Simulation summary

ScLaBiFeO6 (R3, #146) was studied in AM05+U (remark: not the ground state; doubtful: it includes the strain energy of another functional's geometry), where its energy of mixing from ScBi2FeO6 and ScLa2FeO6 in the R3 structure equals 8.018 meV/atom.